orthorhombic (Pca2_1) HfO2(001) ferroelectric capacitor with Mo(110) electrodes at zero bias, 4 cation planes thick, bcc Mo strained to fit the film, abrupt single-domain model, polarization counted from cubic fluorite, at the interface that the polarization points toward
functional: r²SCAN+rVV10
remark: not checked against measurements
areal density of O(film)–Mo(electrode) contacts: 8.9 per nm²
shortest contact distance between film O and electrode Mo atoms: 2.06 angstrom
mean contact distance d(O_film–Mo_electrode): 2.14 angstrom
areal density of Hf(film)–Mo(electrode) contacts: 28.0 per nm²
shortest contact distance between film Hf and electrode Mo atoms: 2.82 angstrom
mean contact distance d(Hf_film–Mo_electrode): 3.22 angstrom

outward diffusion of H at the ferromagnetic Ni(111) surface, 2.1 H/nm², subsurface (≤ 2.15 Å deep) → surface, most stable site of each, w/o tunneling
functional: r²SCAN+rVV10 + harmonic transition-state theory on rescaled rev-vdW-DF2 geometries and vibrations
decimal logarithm of the rate constant k in reciprocal seconds at 200 °C: 11.6
decimal logarithm of the rate constant k in reciprocal seconds at 300 °C: 11.9
decimal logarithm of the rate constant k in reciprocal seconds at 400 °C: 12.0

adsorbate-free Ru(0001), band of the in-plane vibration of H bonded to three Ru (2 modes per cell) at the reacting site before the step Br* + H* → HBr (earlier: HBr dissociates at a bond to H), 1.0 nm² surface cell
functional: r²SCAN+rVV10
remark: such values missed their lab check in r2SCAN+rVV10
mean harmonic wavenumber weighted by IR intensity: 802 1/cm
harmonic frequency of the deuterated isotopologue (D replacing H): 567 1/cm

Se-substitutional P in freestanding ML 1T-ZrSe2
functional: hybrid DFT (HSE06)
remark: depends on the cell's size; one charge is never the lowest in HSE06 (negative U); such values missed their lab check
(+/0) charge transition level above the VBM: 0.37 eV
(+/0) charge transition level below the CBM: 0.84 eV
(+1/0) charge transition level relative to the vacuum level: -5.81 eV

hydrogenated amorphous silicon carbonitride (SiCN:H) with 39% H (modelled as Si36N22C28H54), reaction Si-N + HCl → Si-Cl + H-N of one molecule with one Si-N bond, at one 1.77 Å bond picked as typical, with the attacked Si bonded to 1 N and 3 C, and the leaving N to 3 Si at angles of 113° and 119° to the bond
functional: PBE0-D3(BJ) on r²SCAN+rVV10 geometries
remark: barely checked against measurements; the glass is a bond-switching model; probably about 0.2 eV too low, to judge by coupled cluster on molecules; the highest of 2 saddles
relative TS energy ΔETS (w.r.t. the gas-phase reactant and guest-free glass): 1.14 eV
Ea (from the molecule's lowest state next to the bond): 1.54 eV

amorphous InGaZnO4 with 6.9 OH per nm², surface In atom (bonded to 4 O, and to Cl of the adsorbate; 1.4 Å below the adsorbate-free surface's top heavy atom) beside intact adsorbed InCl3, coverage 0.86 per nm²
functional: r²SCAN+rVV10
remark: one small patch, and a learned potential made the glass; the surface is metastable, as it has a lower form; partly dissociated, with a bond stretched by over 18%; a bond of the surface opens
shortest In–O bond: 2.03 angstrom
longest In–O bond: 2.18 angstrom
surface–adsorbate In–Cl bond length: 2.50 angstrom

O vacancy occupied by a single H atom in amorphous In-Ga-Zn-O (In:Ga:Zn = 2:3:1), mean over sites, Fermi level at the conduction band minimum, against ½O2 and ½H2
functional: HISS
remark: a learned potential made the glass; not checked against measurements; some of its traps are shallow in r2SCAN, and may ionise in a larger cell
defect formation energy, q = -1: 4.48 eV

adsorbate-free Mo(110), C atom (bonded to H and 2 C, and to Mo of the surface; one of 2 alike) of intact adsorbed RuCp2, surface concentration Γ = 0.89 nm⁻²
functional: RPBE ΔSCF on r²SCAN+rVV10 geometries
remark: its lab check passed, but had no case like this; partly dissociated, with a bond stretched by over 18%
Fermi-referenced C 1s XPS binding energy calibrated to a single measured peak: 283.85 eV

Si0.75Ge0.25(001)/SiO2 heterostructure with the Si0.75Ge0.25 epitaxially strained to Si, Si atom (bonded to 3 Si at 2.36 to 2.38 Å and 1 Ge at 2.38 Å; 2.6 Å from the defect's centre; 3.2 Å into the Si0.75Ge0.25 from the interface) at interstitial H (charge -1; 3.4 Å into the Si0.75Ge0.25 from the interface) in a stack
functional: r²SCAN ΔSCF on HSE06 geometries
remark: atoms' shifts narrowly missed their lab check; one small model of the interface; the alloy is an ordered stand-in; the frozen core made Si's shifts 12% too large in test molecules
ΔEB(Si 2p) relative to the same atom in the defect-free system: -0.56 eV

an isolated pair of neutral N and Ru atoms, lowest electronic state found, relative to the separate atoms
functional: scalar-relativistic ωB97M-V
remark: not checked against measurements
potential energy of interaction with the atoms 0.15 Å apart: 10108.2 eV
potential energy of interaction with the atoms 0.2 Å apart: 5948.3 eV
potential energy of interaction with the atoms 0.25 Å apart: 3741.7 eV
potential energy of interaction with the atoms 0.3 Å apart: 2444.6 eV
potential energy of interaction with the atoms 0.35 Å apart: 1658.3 eV
potential energy of interaction with the atoms 0.4 Å apart: 1166.4 eV

gas-phase reaction NbCl5(NH3) → NbCl5 + NH3
functional: PBE0-D3(BJ)
remark: not checked against measurements
enthalpy of bond dissociation at 298 K: 104.7 kJ mol⁻¹
entropy change of the reaction at 298 K and 1 bar: 115 J/(mol K)

pristine monoclinic HfO2(001), surface O atom (bonded to 3 Hf; 2.5 Å below the adsorbate-free surface's top heavy atom) beside reacted H2O (split into OH (on Hf) and H (on O)), surface concentration Γ = 0.95 nm⁻²
functional: HSE06 ΔSCF on r²SCAN+rVV10 geometries
remark: its lab check passed, but had no case like this; the surface is metastable, as it has a lower form; other products may be lower
O 1s binding energy (referenced to the vacuum level of the adsorbate-free surface, calibrated to one measured line): 535.74 eV
O 1s BE shift from the substrate signal: -0.31 eV

rutile titanium(IV) oxide, Pd substitutional on Ti (Pd(Ti))
functional: DD-RSH-CAM
d_min(Pd–O), q = -4: 2.13 angstrom
displacement of Pd from the lattice site in charge state -4: 0.01 angstrom

a-InGaZnO (In:Ga:Zn = 3:1:1), O atom (bonded to 3 In and 1 Zn; 3.28 Å from the defect) at interstitial H (charge +1; as a hydroxyl; nearest metals Ga at 2.5 Å, Zn at 2.6 Å, In at 2.7 Å, In at 2.9 Å and In at 3.1 Å)
functional: DFT (r2SCAN)
remark: not checked against measurements; a learned potential made the glass; without the cell's charged background, about 0.2 eV higher per unit of positive charge; with the core hole its sign may differ
O 1s BE shift (initial state only) vs. mean O BE of the defect-free film: 0.04 eV
initial-state chemical shift of the O 1s XPS binding energy from the same atom's defect-free value: 0.07 eV

reaction CoCl2(NH3)⁺(g) → CoCl(NH3)(g) + Cl⁺(g)
functional: ωB97M-V//ωB97X-D3(BJ)
remark: not checked against measurements
dissociation energy D_0: 7.24 eV

a free-standing (111) film of 5 cation layers cut from monoclinic (P21/c) ZrO2, with 1 × (O added as a peroxide) on each face per 49 Å² cell
functional: r²SCAN+rVV10
remark: not checked against measurements
mean bond length of peroxide O bound to 2 cations (at the surface): 2.27 Å
mean Bader charge of peroxide O bound to 2 cations (at the surface): -0.70 e